First-principles data

formula; case; method; remark; XPS chemical shift of Hf 4f7/2 from the substrate component [eV]; initial-state contribution to the substrate-referenced hafnium 4f7/2 binding-energy shift [eV]; relaxation contribution to the Hf 4f7/2 chemical shift with respect to the substrate peak [eV]
HfO2(-111) (monoclinic, hydroxylated, 2.3 terminal OH nm⁻² + 2.3 bridging OH nm⁻²); "surface Hf atom (bonded to 7 O; 1.8 Å below the adsorbate-free surface's top heavy atom) beside intact adsorbed TaF5, adsorption density 0.76 nm⁻²"; r2SCAN ΔSCF on r2SCAN+rVV10 geometries; "its lab check passed, but had no case like this; partly dissociated, with a bond stretched by over 18%; a bond of the surface opens; less sure for a transition metal in a compound"; 0.00; -0.12; 0.12